DFT results

We ran DFT (r2SCAN) on Mn on the Si sublattice at the Σ3 (112)[1$\bar{1}$0] symmetric tilt GB of CaF2-type CoSi$_2$ (Si substitutional site, 2.4 Å off the boundary plane, 1 solute/1.04 nm²) (remark: not checked against measurements) and found that its segregation energy E$_{seg}$ (zero: solute substituting in bulk CoSi$_2$, negative: bound) is -0.18 eV. We ran DFT (r2SCAN) on substitutional Mn on the Co site at the coincidence-site interface of Si-terminated CoSi$_2$(111) and Si-terminated 3C-SiC(111) (areal solute density 1/1.10 nm⁻², commensurate 9:13 surface cells, θ = 13.9°, ε(SiC) = 1.5%, 1.5%) (remark: not checked against measurements; an idealized interface, with no sites tried inside the SiC) and found that its impurity segregation energy at the most favourable site with respect to a substitutional lattice site in bulk CoSi$_2$ (negative = exothermic) is -0.50 eV. When Ru substituting for Co at the coincidence interface of Si-terminated CoSi2(111) with two sheets of graphene (substituting for Co 2.4 Å from the interface plane, one solute atom per 1.10 nm², matched at 3:7 surface cells, rotated by 10.9°, graphene strained by 0.1% and 0.1%) is calculated with r2SCAN+rVV10 (remark: not checked against measurements; an idealized interface, with no sites tried inside the graphene), the segregation energy E$_{seg}$ (zero: solute substituting in bulk CoSi$_2$, negative: bound) is -0.50 eV. We ran DFT (r2SCAN) on Cl_Co at the Si-terminated CoSi$_2$(111)/N-terminated WC-type TaN(0001) coincidence interface (solute at an Co site, 1.9 Å from the interface plane, 0.86 nm² of interface per solute atom, matching 7:12 surface unit cells, rotated 10.9°, TaN at -2.2% and -2.2% strain) (remark: not checked against measurements; an idealized interface, with no sites tried inside the TaN; a lower structure may exist; the clean interface may be only metastable) and found that its segregation energy E$_{seg}$ (zero: solute substituting in bulk CoSi$_2$, negative: bound) is -1.44 eV. When S substituting for Co at the coincidence interface of Si-terminated CoSi2(111) with Ru(0001) (substituting for Co 1.4 Å from the interface plane, one solute atom per 0.86 nm², matched at 7:13 surface cells, rotated by 5.2°, Ru strained by 2% and 2%) is calculated with DFT (r2SCAN) (remark: not checked against measurements; an idealized interface, with no sites tried inside the Ru), the segregation energy E$_{seg}$ (zero: solute substituting in bulk CoSi$_2$, negative: bound) is 0.57 eV.